Simulation summary

EAM (force field) predicts that Mg3PdAu8 [P-4m2, tetragonal] has a lowest optical phonon frequency at Γ (imaginary shown as negative) of 18.77 cm^-1.